{"formula": "4H-SiC", "case": "Rh interstitial (Rh_i), 4H polytype, charge 0, spin 1/2, about C1 symmetry, nucleus: Rh with 4 C at 1.96 to 2.21 Å and 6 Si at 2.14 to 2.57 Å, part of the defect, 1.96 Å from the atom with the most spin", "xc": "r2SCAN on HSE06 geometries", "remark": "transition-metal guests' couplings missed their lab check; the orbital term is left out, and may be large", "isotropic ¹⁰³Rh hyperfine coupling a [MHz]": 23.7, "anisotropic ¹⁰³Rh hyperfine constant b (A∥ = a + 2b) [MHz]": 8.51}
{"formula": "rutile GeO2", "sg": "P42/mnm", "case": "Rh on Ge's site, charge 0, spin 1/2, about D2h symmetry, nucleus: Rh with 6 O at 1.93 to 1.95 Å, part of the defect and with the most spin", "xc": "r2SCAN on HSE06 geometries", "remark": "transition-metal guests' couplings missed their lab check; the orbital term is left out, and may be large", "isotropic ¹⁰³Rh hyperfine coupling a [MHz]": 40.4, "anisotropic ¹⁰³Rh hyperfine constant b (A∥ = a + 2b) [MHz]": 19.8}
{"formula": "monoclinic HfO2", "case": "Rh incorporated on the Hf sublattice (Rh_Hf), charge 0, spin 1/2, about C1 symmetry, nucleus: Rh with 6 O at 1.91 to 2.17 Å, part of the defect and with the most spin", "xc": "r2SCAN on HSE06 geometries", "remark": "transition-metal guests' couplings missed their lab check; the orbital term is left out, and may be large", "isotropic ¹⁰³Rh hyperfine coupling a [MHz]": 42.1, "anisotropic ¹⁰³Rh hyperfine constant b (A∥ = a + 2b) [MHz]": 17.6}